First-principles data

With PBEsol, we obtain for iridium monoboride (space group No. 71) a density of states within about 0.2 eV of the Fermi level of 0.384 states/eV per atom, a mean Fermi velocity of 5.048 10⁵ m/s, a Drude plasma energy (mean over directions) of 5.618 eV and a resistivity times mean free path, ρλ (mean over directions) of 10.03 10⁻¹⁶ Ω m².